Crystal & Symmetry & System & Theory & Remark & Result \\
\hline
amorphous Ga-Zn-O with Ga:Zn = 1:5 & - & Zn atom (with a share of the trapped electrons; neighbours O at 1.99, 1.99 and 2.00 Å; nearest metal Ga at 2.38 Å; 2.64 Å from the defect) at an O vacancy holding one H (charge -1; as H on metal; the missing O was bonded to 1 Ga and 3 Zn; nearest metals Ga at 1.7 Å, Zn at 1.8 Å, Zn at 2.3 Å, Zn at 2.6 Å and Zn at 3.1 Å) & LAK ΔSCF on r2SCAN geometries & not checked against measurements; a learned potential made the glass; it may ionize in a larger cell; metals trap two of the electrons, and in HSE06 such forms are almost never as stable as charge +1; without the cell's charged background, about 0.2 eV higher per unit of positive charge & XPS chemical shift ΔE$_b$ of the Zn 2p level relative to its mean in the defect-free film -0.57 eV \\
ligand exchange [RuO(OH)$_4$] + C$_2$H$_2$O$_4$ → [RuO$_2$(C$_2$O$_4$)(H$_2$O)] + 2 H$_2$O in water & - & ligand, in any protonation state: oxalate & PBE0-D3(BJ)/SMD//B3LYP-D4 with 12 explicit outer waters & not checked against measurements, and ωB97M-V/SMD's mean absolute error on binding constants is 2.5 log units; a structure keeps a stray imaginary mode & decadic logarithm of K$_{eq}$ at 25 °C 4.7 \\
fragmentation of adsorbed WOCl$_4$ into adsorbed WOCl$_3$ and one chlorine adatom on the Si-terminated (112) face of tetragonal WSi$_2$ with silicon predeposited at an areal density of 14.5 atoms/nm² & - & periodic surface cell of 1.24 square nanometres & harmonic transition-state theory on optB88-vdW//rev-vdW-DF2 & the same calculation in rev-vdW-DF2 missed its lab check on clean surfaces' barriers; the surface itself rearranges; the layer rearranges into a lower form than its reference; the search may have missed a lower arrangement of the layer; the barrier may be too low, as DFT didn't follow the whole path & decadic logarithm of the forward rate coefficient in s⁻¹ at 200 °C 12.1; decadic logarithm of the forward rate coefficient in s⁻¹ at 300 °C 12.2; decadic logarithm of the forward rate coefficient in s⁻¹ at 400 °C 12.2; log10(k$_{rev}$/s⁻¹) at 300 °C, per site at unit coverages -0.7; log10 γ at 300 °C, γ = reaction probability per gas-surface collision 0.0 \\
MgCp2 adsorbed on aminated monoclinic HfO2(001), with 3.8 bridging NH2 and 3.8 bridging OH per nm² & - & molecular adsorbate, areal density 0.95 nm⁻² & r2SCAN+rVV10 & partly dissociated, with a bond stretched by over 18%; the surface is metastable, as it has a lower form & slab deformation energy 0.38 eV; deformation energy of the adsorbate 1.48 eV; adsorbate-slab interaction energy, excluding deformation energies -2.89 eV; nonlocal dispersion contribution to the adsorption energy -0.72 eV \\
otherwise clean Ge(001)-2×1 & - & reaction Cl* + H* → HCl(g) (recombinative desorption) at facing atoms of two dimer rows (Ge-Cl and Sn-H), 2.56 nm² cell & r2SCAN+rVV10 & - & R(Cl-H) in the transition-state geometry, new bond 1.58 Å; TS bond length of the Sn–H bond that is cleaved 2.06 Å; TS bond length of the Ge–Cl bond that is cleaved 2.54 Å; lower bound on ν‡ (imaginary mode, absolute value) 619 cm-1 \\
OH-terminated α-cristobalite SiO$_2$(101) with 4.9 single Si-OH groups per nm² & - & band of the symmetric B-O stretch of OH bonded to B (mixed with the Si-O stretch of O bonded to B and Si; motion of the slab's own bonds; one mode per cell) at the reacting site before the step B-O-H* + Hf(NMe2)4 → B-O-Hf(NMe2)3* + HNMe2 (earlier: BCl3 binds at O-H and loses Cl as HCl, then H2O replaces the grafted group's Cl with OH, releasing HCl (twice)), slab model with a cell area of 1.6 nm² & r2SCAN+rVV10 & less sure, as it couples to atoms that were held & contrib. of named motion to band 29 % \\
bare Pt(111) & - & C atom (in C4H10AlO; bonded to 3 H and Al) of the adsorbed product of the step AlMe2(OiPr) → AlMe(OiPr)* + Me*, coverage 0.94 per nm² & r2SCAN on r2SCAN+rVV10 geometries & the program warned about the relaxation's electronic state; the product may have lower forms & Bader effective charge of carbon in the ground state -0.71 e; final-state partial charge on C from Bader analysis, including the charge of the core hole -1.36 e; gain in QTAIM electron population of the adsorbate due to the core hole (exaggerates the charge transfer) 0.46 \\
bare TiN(100) surface & - & C atom (in C9H24N3Zr; bonded to 2 H, N and C; C-N 1.45 Å, C-C 1.53 Å; one of 2 alike) of the adsorbed product of the step Zr(NEtMe)4 → Zr(NEtMe)3* + NEtMe*, surface concentration Γ = 0.86 nm⁻² & r2SCAN ΔSCF on r2SCAN+rVV10 geometries & not checked against measurements; the product may have lower forms; the hole is probably overscreened in this small cell & core-level C 1s binding-energy shift (relative to C bonded to 2 H, N and C in gaseous Zr(NEtMe)4, after adding the adsorbate-free surface's work function) -1.45 eV; final-state (screening) part of the C 1s shift (relative to C bonded to 2 H, N and C in gaseous Zr(NEtMe)4, after adding the adsorbate-free surface's work function) -1.77 eV \\
GaN & - & Sc–Li complex (ScGa–LiGa), charge -2, Cs symmetry, local vibrational mode: the 4th highest of 9, in a phonon gap & DFT-r2SCAN & - & fractional contribution of the defect's lithium atom to the kinetic energy of the mode 0.54; proportion of the vibrational mode's kinetic energy carried by an N neighbour 2.01 Å away from the Li of the defect (greater share of 2 such neighbours) 0.19; fraction of the mode's kinetic energy on an N atom 2.01 Å from the defect's Li (smaller fraction of 2 such atoms) 0.12; angle between the c axis and the displacement of the defect Li atom 51 degrees \\
Si(111) surface covered with adsorbed hydrogen & - & reaction GaCH3(g) + H* → GaH(CH3)* (insertion in a surface bond) at a surface Si atom, 1.15 nm² simulation cell & transition-state theory on r2SCAN+rVV10 & not checked against measurements & log10 k (s⁻¹) for barrier crossing from the adsorbed state, 800 °C 10.0 \\
amorphous In-Ga-Zn oxide (In:Ga:Zn = 2:1:3) & - & O atom (bonded to 1 In and 3 Zn; 3.17 Å from the defect) at an O vacancy holding two H (charge 0; as two H on metals; the missing O was bonded to 3 In and 1 Zn; nearest metals In at 2.0 Å, In at 2.1 Å, Zn at 2.5 Å, In at 2.6 Å and Zn at 3.2 Å) & DFT-r2SCAN & such values missed their lab check; a learned potential made the glass & oxygen-17 quadrupolar coupling C_Q -2.63 MHz; quadrupolar asymmetry parameter η$_Q$ 0.21 \\
reaction intermediate for cleavage of the Nb–O bond in NbO(OH)2-ONbO(OH)2 (Nb2O5 cluster model) by H3PO4 in aqueous solution & - & 3 further explicit waters, etchant at 1 mol/L, a path on which the metal first binds the new group; at this point: with the bond whole and a new group other than water on the metal & ωB97M-V/SMD//B3LYP-D4 & - & Nb(central)–O(leaving) Wiberg index 0.85; intrinsic atomic orbital (IAO) charge on the Nb center 1.80 e; leaving O atom charge (IAO) -0.76 e \\
CH$_3$CH(CH$_2$)CH$_3$* → CH$_3$C(CH$_2$)CH$_3$* + H* on Al-terminated Al$_3$Ta(110) with 17.2 Al/nm² preadsorbed & - & periodic surface cell of 1.4 square nanometres & RPBE//rev-vdW-DF2 & not checked against measurements; the surface itself rearranges & surface reaction energy ΔE, each adsorbate in its own cell 0.76 eV \\
amorphous SiOₓ with x = 1.75 (modelled as Si40O70) & - & one He atom, at one cell's bottleneck, in a ring of 7 Si and 7 O atoms, centred 2.07 Å from the nearest atom of the undisturbed glass, closest contact He to O 2.28 Å & r2SCAN+rVV10 & not checked against measurements; the glass is a bond-switching model; a structure isn't fully relaxed & percolation barrier for diffusion through the glass, measured from the deepest site 0.41 eV \\
N$_2$H$_4$ adsorbed on the Mo(321) surface precovered with 1.2 × 10^14 C$_6$H$_6$/cm² & - & periodic surface cell of 1.67 square nanometres & rev-vdW-DF2 & - & shortest N–Mo bond length between adsorbate and surface 2.28 Å; r$_{max}$(N–H), adsorbate-internal bonds 1.04 Å; d(N–N) in the adsorbate 1.47 Å \\
Si/Ti-terminated Ti$_5$Si$_3$(0001) with P at the transition state for inward diffusion & - & between the most stable absorbed states of P at depths ≤ 2.15 Å and 2.15–4.3 Å, at 2.1 atoms/nm² & rev-vdW-DF2 & - & Δr$_{max}$ (host atoms) 0.45 Å; E$_{strain}$(host) 1.89 eV \\
HfZrO$_4$ & Pc, #7 & N–La complex (NO–LaZr), atomically ordered alloy, global-minimum geometry for each charge state q & DFT-r2SCAN & the supercell may bias an open shell's anisotropy; not checked against measurements & strain derivative of the defect formation energy, dE_f/dε, for biaxial tension in the (001) plane, q = +1, E$_F$ at the VBM -285 meV/%; linear coefficient of E$_f$(ε) for uniaxial stress in the [100] direction, ε > 0 in tension, charge state +1, ε$_F$ at the VBM -131 meV/% \\
amorphous mixed oxide of indium, gallium and zinc in the atomic proportions 4:2:3 & - & O atom (bonded to 1 In and 3 Zn; 2.94 Å from the defect) at an O vacancy (charge 0; the missing O was bonded to 1 In, 1 Ga and 2 Zn; nearest metals Ga at 1.5 Å, Zn at 1.7 Å, Zn at 2.1 Å, In at 2.4 Å and Zn at 3.4 Å) & LAK on r2SCAN geometries & such values missed their lab check; a learned potential made the glass & oxygen-17 quadrupolar coupling C_Q 2.04 MHz \\
the reaction Co(tmeda)Cl2* + Al* → Co(tmeda)Cl* + AlCl* on Co(0001) & - & tmeda: tetramethylethylenediamine & optB88-vdW//rev-vdW-DF2 & this method puts whole depositions too far uphill; a bond is so stretched that an adsorbate may be little more than its pieces; a pose with a barely broken bond is lower & surface reaction energy ΔE, each adsorbate in its own cell -0.53 eV \\
SrRuO$_3$/t-PbTiO$_3$ (P4mm)/SrRuO$_3$ (001) junction with RuO$_2$-terminated electrodes at zero bias (short circuit) & - & 17 cation planes thick, ending in PbO, cubic perovskite SrRuO3 strained to fit the film, abrupt single-domain model, with Ca in place of all the outermost cations at its top interface, polarized away from the top interface, at the interface that the polarization points toward & r2SCAN+rVV10 & not checked against measurements & d(outermost film cations–first electrode plane) 1.74 Å; interface-plane rumpling on the electrode side 0.11 Å; Bader charge per unit area of the electrode half nearer the interface -2.71 e/nm²; average Bader charge per O atom in the film's outermost O layer -1.17 e; maximum vertical offset Δz of the film's O from its outermost cations (positive toward the electrode) -0.29 Å \\
reaction Al(CH3)* → Al* + CH3* on Al/Rh-terminated RhAl(110) precovered with 4.0 Cl per nm² & - & periodic surface cell of 1.01 square nanometres & harmonic transition-state theory on rev-vdW-DF2 & this method missed its lab check on clean surfaces' barriers; the layer rearranges into a higher form than its reference, and a lower one may exist; an adsorbed state may be short-lived; the barrier may be too high, as the path starts above the reactants' lowest state & log10(k$_{rev}$/s⁻¹) at 300 °C, per site at unit coverages 9.8 \\
cleavage of the Si–Ge bond by HF in water for the SiF$_3$-Ge(GeH$_3$)$_3$ cluster model of SiGe & - & associative attack at 1 molar etchant, with 3 more water molecules included explicitly & ωB97M-V/C-PCM//B3LYP-D4 & this method missed its lab check; B3LYP-D4 and ωB97M-V disagree, so the saddle may be misplaced; a lower path may exist; ωB97M-V's barriers for Ge and SiGe are far above those from measured etch rates & Gibbs energy of activation at 25 °C taken as the largest increase from the reactants or any preceding minimum 81.1 kJ/mol; log10 of the reaction rate per bond in 1/s from the Eyring equation at 25 °C with 1 M etchant -1.4 \\
amorphous In-Ga oxide (In:Ga = 1:2) & - & In atom (with a share of the trapped electrons; neighbours O at 2.08, 2.15, 2.37 and 2.37 Å; nearest metal In at 2.86 Å; 4.79 Å from the defect) at interstitial H (charge -1; as a hydroxyl; nearest metals Ga at 2.5 Å, Ga at 2.5 Å, Ga at 2.5 Å, Ga at 2.6 Å and In at 2.8 Å) & HSE06 ΔSCF on r2SCAN geometries & not checked against measurements; a learned potential made the glass; metals trap two of the electrons, and in HSE06 such forms are almost never as stable as charge +1; includes a lasting rearrangement of the glass; without the cell's charged background, about 0.2 eV higher per unit of positive charge & XPS chemical shift ΔE$_b$ of the In 3d level relative to its mean in the defect-free film -0.44 eV \\
gaseous BMe2(NEt2) & - & name: (diethylamino)dimethylborane & G0W0@ωB97X-D3(BJ)//ωB97X-D3(BJ) & - & ionization energy of occupied level 13, counted from the highest, degenerate levels grouped 17.1 eV; ionization energy of occupied level 14, counted from the highest, degenerate levels grouped 19.7 eV \\